Task: estimate the a mean-field microkinetic model on RPBE//rev-vdW-DF2 (worse than guessing on published processes) result for thermal ALD of Ir on Ir(211) using sequential pulses of CpIr(C2H4)2, O3 and H2 (doses: 10 Pa for 2 s then 100 Pa for 10 s then 100 Pa for 10 s, with 5 s purges) (remark: this model missed its lab check; every site acts as a step edge in the model; the precursor already loosens a ligand as it lands; the model has no sink for the precursor's carbon, so any that stays limits growth; etching; that may be false, as this functional puts deposition too far uphill; etching may be this functional's error).
Answer: net Ir growth per cycle (100 °C) -6.6e+06 atoms/nm², net Ir growth per cycle (200 °C) -5.8e+06 atoms/nm², net Ir growth per cycle (300 °C) -5.3e+06 atoms/nm² and net Ir growth per cycle (400 °C) -4.9e+06 atoms/nm²